MACE-MPA-0 (machine-learned potential) gives InZnPtTi (No. 216) a lowest optical phonon at the zone centre (negative if imaginary) of 94.74 cm⁻¹.

HSE06 gives WMoSi2C4 (No. 156) a density of states within about 0.2 eV of the Fermi level of 0.262 states/eV per atom.

sX-LDA predicts that LiCuSc2Se4 (I-42m) has a volume of 24.4 Å³ per atom.

HSE06 gives Ta2ZnAl (Amm2) a density of states within about 0.2 eV of the Fermi level of 0.350 states/eV per atom, a mean Fermi velocity of 4.711 10⁵ m/s, a shear modulus (Hill average) of 67.65 GPa, a Young's modulus (Hill average) of 178.8 GPa, a Poisson's ratio (Hill average) of 0.322 and a longitudinal speed of sound in a polycrystal of 4.724 km/s.

LDA gives CoIrTa (No. 194) a density of states within about 0.2 eV of the Fermi level of 0.733 states/eV per atom.

PBEsol gives Ti2MgO4 spinel (No. 227) (biaxial ε∥ = +2%, (110) plane) a lowest optical phonon at the zone centre (negative if imaginary) of 176.2 cm⁻¹.

HSE06 predicts that Au8WMo (No. 65) has a theoretical band gap of 0.00 eV.

SevenNet-l3i5+D3(BJ) (machine-learned potential) predicts that Rb2H2Te (No. 15) has a volume of 31.4 Å³ per atom.

r²SCAN gives magnesium germanium nitride (No. 122) (under 9 GPa) a lowest optical phonon at the zone centre (negative if imaginary) of 262.0 cm⁻¹, a mean lattice thermal conductivity at 300 K of 76.74 W/(m K), a lattice thermal conductivity across the c axis at 300 K of 74.81 W/(m K), a lattice thermal conductivity along the c axis at 300 K of 80.60 W/(m K) and a mean lattice thermal conductivity at 300 K with a single isotope of each element of 86.94 W/(m K).

PBEsol+DMFT predicts that NiLi (No. 166) (in the unit cell of MgNi) has a largest lasting moment of a d shell in the paramagnet of 0.395 μB, a largest instantaneous moment of a d shell of 0.988 μB and a mass enhancement of the quasiparticles of 2.875.

r²SCAN gives SnHgCs2S4 (No. 5) an energy of formation of -0.92 eV per atom.

LDA predicts that Bi2Ca (No. 63) has a lowest optical phonon at the zone centre (negative if imaginary) of 30.43 cm⁻¹.

PET-OMat-S (machine-learned potential) predicts that MoTaCN (No. 25) has an energy of formation of -0.69 eV per atom.

PBEsol predicts that VNb2Si2 (No. 127) has a resistivity at 300 K of 50.0 μΩ cm.

r²SCAN predicts that AlCu2Mo3 (No. 123) has a resistivity times mean free path, ρλ (along c) of 31.92 10⁻¹⁶ Ω m².

r²SCAN-L predicts that Hf2CuSb3 (No. 115) has a density of states within about 0.2 eV of the Fermi level of 0.501 states/eV per atom.